DFT results

monoclinic PtAg2 (100) (P2/m) (13.9 Å thick layer) was studied in r2SCAN+SOC, where its workfunction equals 4.75 eV.
Within r²SCAN, cubic Y2RuCo (110) (Fm-3m) (7.1 Å thick layer) (remark: doubtful) is found to have a workfunction of 3.59 eV.
A two-dimensional crystal of orthorhombic NbTe5 (Cmcm) (2 monolayers) was studied in rVV10, where its workfunction equals 4.39 eV.
Within r²SCAN, tetragonal Ca2Sc2Sb2P (100) (I4/mmm) (4.8 Å thick layer) is found to have a workfunction of 2.88 eV.
Within GGA-PBEsol, tetragonal Ag2Zn2Sn (100) (P4/mbm) (7.8 Å thick layer) is found to have a workfunction of 4.37 eV.
tetragonal Y5Ru4Ga (110) (P4/mmm) (9.6 Å thick layer) was studied in GGA-PBEsol, where its workfunction equals 3.63 eV.
Within SOGGA, hexagonal TiV2 (10-10) (P6_3/mmc) (4.3 Å thick layer) is found to have a workfunction of 3.96 eV.
tetragonal TaGeSb (100) (P4/nmm) (5.6 Å thick layer) was studied in r2SCAN+SOC, where its workfunction equals 4.68 eV.
tetragonal HfCuGe2 (100) (P4/nmm) (5.6 Å thick layer) was studied in GGA-PBEsol, where its workfunction equals 4.39 eV.
orthorhombic Zr5FePt2 (100) (Pbam) (3.6 Å thick layer) was studied in r²SCAN, where its workfunction equals 3.05 eV.
orthorhombic Au3Sb2 (010) (Pbam) (8.4 Å thick layer) was studied in HISS+SOC (remark: doubtful), where its workfunction equals 4.81 eV.
The (001) surface of PdAu3Sn6 (P21/c) (19.2 Å film) was studied in BEEF-vdW (remark: doubtful: the cells may differ in a second way, such as a distortion that only some of them made, so their differences needn't come from the stated change), where its workfunction equals 4.29 eV.